Calculated properties

Within EAM (force field), Fe5Ag2Pt2Ni (Pmm2) (remark: doubtful: the cell and its end members may not have kept one structure) is found to have a mixing energy relative to Fe5Pt4Ni and Fe5Ag4Ni in the Pmmm structure of 55.4 meV/atom.